Q: What does DFT (r2SCAN) give for the O atom (of those within 4 Å) whose 1s level changes most at an O vacancy holding one H (charge +1) in amorphous indium gallium zinc oxide with an atomic ratio of In:Ga:Zn = 4:1:1 (remark: such values missed their lab check; a learned potential made the glass; some sites include a lasting rearrangement of the glass)?
A: The size of the quadrupole coupling C_Q of ¹⁷O (mean over 12 sites) is 3.35 MHz, the size of the quadrupole coupling C_Q of ¹⁷O (lowest of 12 sites) is 1.74 MHz, the size of the quadrupole coupling C_Q of ¹⁷O (highest of 12 sites) is 5.41 MHz and the scatter (1σ) of the size of the quadrupole coupling C_Q of ¹⁷O (over 12 sites) is 1.20 MHz.

Q: What does DFT (r2SCAN) give for a hydroxyl's O at interstitial H (charge +1) in amorphous indium gallium zinc oxide with an atomic ratio of In:Ga:Zn = 3:2:1 (remark: such values missed their lab check; a learned potential made the glass; some sites include a lasting rearrangement of the glass)?
A: The size of the quadrupole coupling C_Q of ¹⁷O (mean over 8 sites) is 5.76 MHz, the size of the quadrupole coupling C_Q of ¹⁷O (lowest of 8 sites) is 4.96 MHz, the size of the quadrupole coupling C_Q of ¹⁷O (highest of 8 sites) is 7.07 MHz and the scatter (1σ) of the size of the quadrupole coupling C_Q of ¹⁷O (over 8 sites) is 0.75 MHz.

Q: What does HSE06 on r2SCAN geometries give for a hydroxyl's O at interstitial H (charge +1) in non-crystalline InGaZnO4 (remark: such values missed their lab check; a learned potential made the glass; some sites aren't minima in HSE06; some sites include a lasting rearrangement of the glass)?
A: The size of the quadrupole coupling C_Q of ¹⁷O (mean over the 6 sites where it's bonded to 2 In and 1 Ga) is 5.14 MHz, the size of the quadrupole coupling C_Q of ¹⁷O (mean over the 4 sites where it's bonded to 2 In and 1 Zn) is 4.67 MHz, the size of the quadrupole coupling C_Q of ¹⁷O (mean over the 3 sites where it's bonded to 3 In) is 5.74 MHz, the size of the quadrupole coupling C_Q of ¹⁷O (mean over the 8 sites where it's bonded to 1 In and 1 Ga) is 5.94 MHz, the size of the quadrupole coupling C_Q of ¹⁷O (mean over the 8 sites where it's bonded to 1 In, 1 Ga and 1 Zn) is 5.36 MHz and the size of the quadrupole coupling C_Q of ¹⁷O (mean over the 4 sites where it's bonded to 1 In and 1 Zn) is 6.40 MHz.

Q: What does DFT (r2SCAN) give for a hydroxyl's O at interstitial H (charge -1; with two electrons trapped on metals) in In-Zn-O in the amorphous phase (In:Zn at. ratio 1:1) (remark: such values missed their lab check; a learned potential made the glass; most sites may ionize in a larger cell; some sites aren't minima in HSE06; most sites include a lasting rearrangement of the glass; most sites are probably less stable than at charge +1)?
A: The size of the quadrupole coupling C_Q of ¹⁷O (mean over 16 sites) is 5.04 MHz, the size of the quadrupole coupling C_Q of ¹⁷O (lowest of 16 sites) is 2.66 MHz, the size of the quadrupole coupling C_Q of ¹⁷O (highest of 16 sites) is 7.03 MHz, the scatter (1σ) of the size of the quadrupole coupling C_Q of ¹⁷O (over 16 sites) is 1.43 MHz, the size of the quadrupole coupling C_Q of ¹⁷O (mean over the 6 sites where it's bonded to 2 In and 1 Zn) is 4.79 MHz and the size of the quadrupole coupling C_Q of ¹⁷O (mean over the 5 sites where it's bonded to 3 In) is 5.43 MHz.

Task: estimate the DFT (r2SCAN) result for a hydroxyl's O at interstitial H (charge +1) in amorphous indium gallium zinc oxide with an atomic ratio of In:Ga:Zn = 5:1:6 (remark: such values missed their lab check; a learned potential made the glass; some sites include a lasting rearrangement of the glass).
Answer: size of the quadrupole coupling C_Q of ¹⁷O (mean over 16 sites) 5.52 MHz, size of the quadrupole coupling C_Q of ¹⁷O (lowest of 16 sites) 3.31 MHz, size of the quadrupole coupling C_Q of ¹⁷O (highest of 16 sites) 7.04 MHz, scatter (1σ) of the size of the quadrupole coupling C_Q of ¹⁷O (over 16 sites) 1.21 MHz, size of the quadrupole coupling C_Q of ¹⁷O (mean over the 8 sites where it's bonded to 2 In and 1 Zn) 5.38 MHz and size of the quadrupole coupling C_Q of ¹⁷O (mean over the 5 sites where it's bonded to 1 In and 2 Zn) 5.22 MHz

Task: estimate the HSE06 on r2SCAN geometries result for the O atom (of those within 4 Å) whose 1s level changes most at an O vacancy holding one H (charge -1; with two electrons trapped on metals) in amorphous In-Ga-Zn oxide (In:Ga:Zn = 1:3:6) (remark: such values missed their lab check; a learned potential made the glass; some sites may ionize in a larger cell; some sites aren't minima in HSE06; some sites include a lasting rearrangement of the glass; most sites are probably less stable than at charge +1).
Answer: size of the quadrupole coupling C_Q of ¹⁷O (mean over 12 sites) 3.35 MHz, size of the quadrupole coupling C_Q of ¹⁷O (lowest of 12 sites) 1.10 MHz, size of the quadrupole coupling C_Q of ¹⁷O (highest of 12 sites) 5.68 MHz and scatter (1σ) of the size of the quadrupole coupling C_Q of ¹⁷O (over 12 sites) 1.67 MHz

Task: estimate the LAK on r2SCAN geometries result for the O atom (of those within 4 Å) whose 1s level changes most at interstitial H (charge -1) in amorphous indium gallium zinc oxide with an atomic ratio of In:Ga:Zn = 2:1:1 (remark: such values missed their lab check; a learned potential made the glass; some sites include a lasting rearrangement of the glass; most sites probably have a lower form).
Answer: size of the quadrupole coupling C_Q of ¹⁷O (mean over the 3 sites where it's bonded to 2 In and 2 Zn) 2.75 MHz and size of the quadrupole coupling C_Q of ¹⁷O (mean over the 3 sites where it's bonded to 1 In, 1 Ga and 1 Zn) 4.07 MHz

Q: What does HSE06 on r2SCAN geometries give for the O atom (of those within 4 Å) whose 1s level changes most at an O vacancy (charge 0) in amorphous indium gallium zinc oxide with an atomic ratio of In:Ga:Zn = 1:1:2 (remark: such values missed their lab check; a learned potential made the glass; some sites may ionize in a larger cell; some sites aren't minima in HSE06; some sites include a lasting rearrangement of the glass)?
A: The size of the quadrupole coupling C_Q of ¹⁷O (mean over 21 sites) is 2.99 MHz, the size of the quadrupole coupling C_Q of ¹⁷O (lowest of 21 sites) is 0.90 MHz, the size of the quadrupole coupling C_Q of ¹⁷O (highest of 21 sites) is 5.91 MHz, the scatter (1σ) of the size of the quadrupole coupling C_Q of ¹⁷O (over 21 sites) is 1.27 MHz, the size of the quadrupole coupling C_Q of ¹⁷O (mean over the 4 sites where it's bonded to 1 In, 1 Ga and 2 Zn) is 2.93 MHz and the size of the quadrupole coupling C_Q of ¹⁷O (mean over the 3 sites where it's bonded to 1 In and 3 Zn) is 1.33 MHz.

Q: What does DFT (r2SCAN) give for a hydroxyl's O at interstitial H (charge -1; with two electrons trapped on metals) in amorphous indium gallium zinc oxide with an atomic ratio of In:Ga:Zn = 5:1:3 (remark: such values missed their lab check; a learned potential made the glass; most sites may ionize in a larger cell; some sites aren't minima in HSE06; most sites include a lasting rearrangement of the glass; most sites are probably less stable than at charge +1)?
A: The size of the quadrupole coupling C_Q of ¹⁷O (mean over 16 sites) is 4.58 MHz, the size of the quadrupole coupling C_Q of ¹⁷O (lowest of 16 sites) is 1.80 MHz, the size of the quadrupole coupling C_Q of ¹⁷O (highest of 16 sites) is 6.47 MHz, the scatter (1σ) of the size of the quadrupole coupling C_Q of ¹⁷O (over 16 sites) is 1.10 MHz, the size of the quadrupole coupling C_Q of ¹⁷O (mean over the 6 sites where it's bonded to 2 In and 1 Zn) is 4.42 MHz and the size of the quadrupole coupling C_Q of ¹⁷O (mean over the 3 sites where it's bonded to 3 In) is 4.74 MHz.

Task: estimate the HSE06 on r2SCAN geometries result for the O atom (of those within 4 Å) whose 1s level changes most at interstitial H (charge -1) in amorphous indium gallium zinc oxide with an atomic ratio of In:Ga:Zn = 1:4:1 (remark: such values missed their lab check; a learned potential made the glass; some sites include a lasting rearrangement of the glass; most sites probably have a lower form).
Answer: size of the quadrupole coupling C_Q of ¹⁷O (mean over 8 sites) 5.29 MHz, size of the quadrupole coupling C_Q of ¹⁷O (lowest of 8 sites) 3.83 MHz, size of the quadrupole coupling C_Q of ¹⁷O (highest of 8 sites) 5.94 MHz and scatter (1σ) of the size of the quadrupole coupling C_Q of ¹⁷O (over 8 sites) 0.66 MHz

Q: What does DFT (r2SCAN) give for the O atom (of those within 4 Å) whose 1s level changes most at an O vacancy (charge 0) in amorphous indium gallium zinc oxide with an atomic ratio of In:Ga:Zn = 2:1:2 (remark: such values missed their lab check; a learned potential made the glass; some sites may ionize in a larger cell)?
A: The size of the quadrupole coupling C_Q of ¹⁷O (mean over 16 sites) is 3.40 MHz, the size of the quadrupole coupling C_Q of ¹⁷O (lowest of 16 sites) is 0.67 MHz, the size of the quadrupole coupling C_Q of ¹⁷O (highest of 16 sites) is 5.24 MHz, the scatter (1σ) of the size of the quadrupole coupling C_Q of ¹⁷O (over 16 sites) is 1.34 MHz, the size of the quadrupole coupling C_Q of ¹⁷O (mean over the 4 sites where it's bonded to 2 Ga and 1 Zn) is 4.39 MHz and the size of the quadrupole coupling C_Q of ¹⁷O (mean over the 4 sites where it's bonded to 2 In and 2 Zn) is 2.92 MHz.